Simulation summary

PET-OMAD-S (machine-learned potential) run on Ba2 Bi1 O6 Ta1 (Pmm2, no. 25), +1.5% biaxial strain parallel to (100) finished: volume = 17.8 Å³/atom
PET-MAD-S 1.6+D3(BJ) (machine-learned potential) run on 21R-carborundum, applied [11-20]–[1-100] shear of +2.25% finished: energy relative to the unstrained cell = 2.670 meV/atom, shear stress = 3.834 GPa
LDA run on Ge1 O6 Sn1 Zn2 (R3, no. 146), +1.2% biaxial strain parallel to (0001) finished: mean in-plane stress, positive in tension = 4.956 GPa
LDA run on Ge1 Hg1 Se1 Te1 (P4/mmm, no. 123) finished: density of states within about 0.2 eV of the Fermi level = 0.323 states/eV per atom, mean Fermi velocity = 6.287 10⁵ m/s, shear modulus (Hill average) = 28.88 GPa, Young's modulus (Hill average) = 75.84 GPa, elastic constant C11 = 114.4 GPa, elastic constant C12 = 64.03 GPa
PET-MAD-S 1.6 (machine-learned potential) run on Hg3 Pt1 Se3 Te1 (P4/mmm, no. 123) finished: shear modulus (Hill average) = 20.53 GPa, Young's modulus (Hill average) = 55.77 GPa, elastic constant C11 = 106.0 GPa, elastic constant C12 = 39.53 GPa, elastic constant C13 = 44.84 GPa, elastic constant C33 = 120.5 GPa
PBEsol run on N2 V1 Zr1 (P-3m1, no. 164), -1.5% biaxial strain parallel to (0001) finished: lowest optical phonon at the zone centre (negative if imaginary) = 190.0 cm⁻¹
PBEsol run on Cd4 S3 Se1 (Pm, no. 6) (remark: doubtful) finished: static dielectric constant = 10.1
PBE run on face-centered cubic molybdenum finished: density of states within about 0.2 eV of the Fermi level = 1.318 states/eV per atom, mean Fermi velocity = 5.251 10⁵ m/s